Calculated properties

r2SCAN+rVV10 with HSE06 band edges gives interstitial Na in 3R-MoS2 (R3m) (remark: a lower state may be missing) a maximum stable charge state of 1 e and a lowest stable charge state of 0.00 e.
DD-RSH-CAM predicts that palladium substituting for zirconium in zirconium oxide (ZrO$_2$) (P4$_2$/nmc, tetragonal) (remark: a further charge may be stable) has a maximum stable charge state of 6 e and a lowest stable charge state of -4 e.
HSE06 gives arsenic substituting for zinc in zinc selenide (ZnSe) (remark: a charge may not be stable) a maximum stable charge state of 2 e.
HSE06 predicts that zirconium substituting for zinc in zinc telluride (ZnTe) has a maximum stable charge state of 2 e and a lowest stable charge state of -1 e.
r2SCAN+rVV10 with HSE06 band edges gives beryllium substituting for boron in h-BN (P6$_3$/mmc, hexagonal) (remark: a further charge may be stable; this method missed its lab check) a maximum stable charge state of 0.00 e and a lowest stable charge state of -1 e.
DD-RSH-CAM predicts that Mg on Al's site in AlSb (F-43m) (remark: this method missed its lab check) has a maximum stable charge state of 0.00 e and a lowest stable charge state of -1 e.
DD-RSH-CAM predicts that lanthanum substituting for zinc in zinc oxide (ZnO) (remark: a further charge may be stable; this method missed its lab check) has a maximum stable charge state of 1 e and a lowest stable charge state of 0.00 e.
DD-RSH-CAM gives Zn on Y's site in YAG (Y3Al5O12) (Ia-3d) (remark: a lower state may be missing; a further charge may be stable; this method missed its lab check) a maximum stable charge state of 3 e and a lowest stable charge state of -1 e.
DD-RSH-CAM gives a hydrogen interstitial in ordered Ga$_{0.125}$Al$_{0.875}$N (Cm, monoclinic) (chemically ordered alloy) (remark: a lower state may be missing; this method missed its lab check) a maximum stable charge state of 1 e and a lowest stable charge state of -1 e.
r2SCAN with HSE06 band edges gives palladium substituting for silicon in quartz (SiO$_2$) (P3$_2$21, trigonal) (remark: a charge may not be stable; the carriers may be the host's own) a maximum stable charge state of 2 e.
r2SCAN with HSE06 band edges gives rhenium substituting for tantalum in B-Ta$_2$O$_5$ a maximum stable charge state of 2 e and a lowest stable charge state of -3 e.
r2SCAN+rVV10 with HSE06 band edges predicts that Ta on Ge's site in alpha-GeTe (R3m) (remark: a further charge may be stable; a charge may not be stable; this method missed its lab check) has a maximum stable charge state of 3 e.
HSE06 gives a magnesium interstitial in cristobalite-like GeSe$_2$ (I$\bar{4}$2d, tetragonal) (remark: a further charge may be stable; a lower state may be missing; this method missed its lab check) a maximum stable charge state of 2 e and a lowest stable charge state of 0.00 e.
HSE06 predicts that boron substituting for titanium in cubic SrTiO$_3$ (Pm$\bar{3}$m, cubic) (remark: not checked against measurements) has a maximum stable charge state of 3 e and a lowest stable charge state of -1 e.
r2SCAN with HSE06 band edges predicts that lanthanum substituting for lithium in ferroelectric LiTaO$_3$ (remark: a further charge may be stable) has a maximum stable charge state of 2 e and a lowest stable charge state of 1 e.
DD-RSH-CAM predicts that a hydrogen interstitial in lead zirconium titanium oxide (Pb$_2$ZrTiO$_6$) (R3m, rhombohedral) (remark: a lower state may be missing; this method missed its lab check) has a maximum stable charge state of 1 e and a lowest stable charge state of -1 e.
HSE06 gives C on Mg's site in MgAl2O4 spinel (Fd-3m) (remark: a further charge may be stable) a maximum stable charge state of 2 e and a lowest stable charge state of -2 e.
HSE06 predicts that lead substituting for gallium in CuAu-ordered Ga$_{0.5}$Al$_{0.5}$As (P$\bar{4}$m2, tetragonal) (chemically ordered alloy) (remark: this method missed its lab check) has a maximum stable charge state of 1 e and a lowest stable charge state of -1 e.
r2SCAN with HSE06 band edges gives C on La's site in hexagonal La2O3 (P-3m1) (remark: a further charge may be stable; this method missed its lab check) a maximum stable charge state of 1 e and a lowest stable charge state of -1 e.
DD-RSH-CAM predicts that silver substituting for silicon in 4H-SiC (2b site, CN = 4 (C), d$_{avg}$ = 1.89 Å) (remark: a charge may not be stable) has a maximum stable charge state of 2 e.
HSE06 predicts that boron substituting for zinc in inverse spinel Zn$_2$SnO$_4$ (P4$_1$22, tetragonal) (Wyckoff 4a site, 6-fold coordinated by O, mean neighbour distance 2.13 Å) (remark: a further charge may be stable; this method missed its lab check) has a maximum stable charge state of 1 e and a lowest stable charge state of 0.00 e.
HSE06 gives sulfur substituting for nitrogen in yttrium aluminum nitride (YAl$_3$N$_4$) (Cm, monoclinic) (alloy with ordered site occupancy, 2a crystallographic site with 4 adjacent aluminum atoms, 2.02 Å away on average) (remark: this method missed its lab check) a maximum stable charge state of 1 e and a lowest stable charge state of 0.00 e.
DD-RSH-CAM gives vanadium substituting for silicon in α-Si$_3$N$_4$ (Wyckoff 6c, CN = 4 (N), d$_{avg}$ = 1.74 Å) (remark: this method missed its lab check) a maximum stable charge state of 1 e.
HSE06 predicts that an oxygen interstitial in calcium fluoride (CaF$_2$) (Fm$\bar{3}$m, cubic) (remark: a lower state may be missing; the carriers may be the host's own; a charge may not be stable; this method missed its lab check) has a maximum stable charge state of 2 e.